Crystal  System  Theory  Remark  Result
bare Pt(111)  one impact of a neutral 14.3 eV Xe atom, incident at 45° from the normal, on a line that passes 1.34 Å from Pt at the top and 1.03 Å from Pt at the top, slab at 0 K, depths below the host's highest atom, negative above it  r2SCAN molecular dynamics  one trajectory, not a mean  depth of the projectile (at 89.4 fs) -1.65 Å; depth of the projectile (at 97 fs) -1.55 Å; depth of the projectile (at 131.4 fs) -1.72 Å; depth of the projectile (at 173.1 fs) -2.54 Å; depth of the projectile (at 213 fs) -3.45 Å; depth of the projectile (at 253.1 fs) -4.36 Å
graphite(0001) surface  one impact of a neutral 30 eV Ar atom, normal incidence, impact parameters 0.08 and 1.36 Å to two top-layer C atoms, slab at 0 K, depth measured from the topmost host atom, positive inward  r2SCAN molecular dynamics  one trajectory, not a mean  depth of the projectile (at 1.1 fs) -3.42 Å; depth of the projectile (at 6.5 fs) -2.77 Å; depth of the projectile (at 12 fs) -2.12 Å; depth of the projectile (at 17.9 fs) -1.48 Å; depth of the projectile (at 22.5 fs) -1.11 Å; depth of the projectile (at 29.4 fs) -0.79 Å
clean monoclinic HfO₂(1̄11) surface  one impact of a neutral 35 eV Ar atom, incident along the normal, aimed at a point 0.1 Å from the highest atom, which is O, on a line that passes 0.10 Å from O at the top and 1.82 Å from Hf 0.9 Å below the top, slab at 0 K, depths below the host's highest atom, negative above it  r2SCAN molecular dynamics  one trajectory, not a mean  depth of the projectile (at 57.4 fs) -0.23 Å; depth of the projectile (at 98 fs) -0.50 Å; depth of the projectile (at 137.3 fs) -1.07 Å; depth of the projectile (at 171 fs) -1.66 Å; depth of the projectile (at 205.6 fs) -2.28 Å
bare W(100)  one impact of a neutral 8 eV He atom, incident along the normal, on a line that passes 0.70 Å from W at the top and 1.64 Å from W 1.5 Å below the top, slab at 0 K, depths below the host's highest atom, negative above it  r2SCAN molecular dynamics  one trajectory, not a mean  depth of the projectile (at 0.7 fs) -3.42 Å; depth of the projectile (at 4 fs) -2.77 Å; depth of the projectile (at 7.3 fs) -2.12 Å; depth of the projectile (at 10.7 fs) -1.47 Å; depth of the projectile (at 13.8 fs) -1.04 Å; depth of the projectile (at 15.9 fs) -0.98 Å
Si(100)-(2×1) with F-saturated dimers (1 F on each dimer Si)  one impact of a neutral 25 eV Ar atom, incident along the normal, on a line that passes 1.28 Å from F 1.5 Å above the top and 1.26 Å from Si at the top, slab at 0 K, depths below the host's highest atom, negative above it  r2SCAN molecular dynamics  one trajectory, not a mean  depth of the projectile (at 33.6 fs) -1.32 Å; depth of the projectile (at 41.8 fs) -0.73 Å; depth of the projectile (at 80.9 fs) 0.07 Å; depth of the projectile (at 140 fs) -1.05 Å; depth of the projectile (at 161 fs) -1.59 Å; depth of the projectile (at 203 fs) -2.67 Å
monolayer of MoS2  one impact of a neutral 25 eV H atom, incident along the normal, aimed at a point 0.1 Å from the highest Mo atom, on a line that passes 1.77 Å from S at the top and 1.80 Å from S at the top, slab at 0 K, depths below the host's highest atom, negative above it  r2SCAN molecular dynamics  one trajectory, not a mean  depth of the projectile (at 5.2 fs) 0.77 Å; depth of the projectile (at 6.3 fs) 0.26 Å; depth of the projectile (at 7.3 fs) -0.34 Å; depth of the projectile (at 8.2 fs) -0.95 Å; depth of the projectile (at 10 fs) -2.15 Å; depth of the projectile (at 11 fs) -2.75 Å